Calculated properties

Formula	System	Method	Remark	⁷⁵As principal hyperfine coupling constant of smallest magnitude [MHz]	Arsenic-75 hyperfine tensor eigenvalue with the middle absolute value [MHz]	⁷⁵As A-tensor principal value A3 (ordered by increasing magnitude) [MHz]
GaAs	Sn at the As position, charge 0, spin 1/2, about C1 symmetry, nucleus: As with 4 Ga at 2.45 to 2.47 Å, 4.05 Å from the atom with the most spin	DFT-HSE06	probably depends on the cell's size; sensitive to the k-mesh; the isotropic part lacks core polarization; in a test radical the isotropic part was over 25% off the all-electron value	-5.43	-7.87	58.6